Calculated properties

## Li4GeSe4 (No. 42)
r2SCAN meta-GGA results
density ρ: 3.47 g/cm^3
E_compound − E_competing phases: 67 meV atom⁻¹
E_coh per atom: 3.29 eV per atom

## BaRa3O4 (No. 194)
r2SCAN meta-GGA results
V/N: 22.8 Å³/atom

## Lu2Ba2O4Te (No. 14)
DFT (PBE) results
magnetic moment per atom: 0.00 μB/atom

## GaNbRh2 (No. 225)
r2SCAN meta-GGA results
maximum magnetic moment on an individual atom: 0.39 μB
Js: 0.21 T
abs((N_↑ − N_↓)/(N_↑ + N_↓)) at EF: 14 %
energetic preference for ferromagnetism over the lowest-lying alternative ordering: 6.4 meV per magnetic atom

## Pd12Te5 (No. 87)
r2SCAN meta-GGA results
ΔEf: -0.27 eV per atom

## Ga3Zn5Ta (No. 63)
r2SCAN meta-GGA results
V/N: 14.9 Å³/atom

## SiH2Se (No. 8)
r²SCAN+D4 results
computed minimum vertical gap between the valence and conduction bands: 3.85 eV

## MnNi3O4 (No. 166)
r²SCAN+U results
V/N: 9.6 Å³/atom